Computed values

rhombohedral ScF (scandium fluoride) (space group R-3m) by DFT-r2SCAN → net magnetization 0.00 μB/atom
LuBi7Zn16V8O48 (space group P1) by HSEsol → net magnetization 0.00 μB/atom